Computed values

Task: estimate the optB88-vdW result for NiPtRu$_2$ in P3m1 (biaxial ε$_∥$ = -0.5%, (0001) plane).
Answer: mean Fermi velocity 3.092 10⁵ m/s, energy relative to the unstrained cell 1.048 meV/atom and mean in-plane stress, positive in tension -2.442 GPa

Task: estimate the GGA-PBE result for NbTaAsP in Imm2.
Answer: mean Fermi velocity 3.469 10⁵ m/s